First-principles data

Formula	Case	Functional	Remark	Result
RhO(cod) adsorbed on Rh(100)	cod: 1,5-cyclooctadiene	RPBE//rev-vdW-DF2	the same calculation in rev-vdW-DF2 missed its lab check	E_f (vs. Rh(s), CH₄(g), H₂O(g), H₂(g)) 9.46 eV
COOH on Mo(321) with 3.6 preadsorbed N(CH₃)₂ per nm²	in-plane cell area 1.11 nm²	optB88-vdW//rev-vdW-DF2	the same calculation in rev-vdW-DF2 missed its lab check on clean surfaces	E_f [H₂O(g)/CH₄(g)/H₂(g) reference] 0.40 eV; E_ads − E_ads(clean surface), positive if weaker 0.08 eV
N on O's site near the interface of amorphous Al2O3 on amorphous In3GaZn2O8	5.3 Å into the amorphous Al2O3 from interface 1, at a site bonded to 4 Al, Fermi level at the VBM of amorphous In3GaZn2O8, against N2 molecules and O2 molecules	HSE	one site in one model; not checked against measurements	formation energy of the defect with charge q = +1 3.70 eV; formation energy of the defect with charge q = 0 5.18 eV; formation energy of the defect with charge q = -1 7.19 eV
an O vacancy near the interface of amorphous HfO2 on monolayer WSe2	2.5 Å into the amorphous HfO2 from interface 1, at a site bonded to 3 Hf, Fermi level at the VBM of monolayer WSe2, against O2 molecules	r2SCAN+rVV10	one site in one model; not checked against measurements	formation energy of the defect with charge q = +1 5.40 eV; formation energy of the defect with charge q = 0 6.75 eV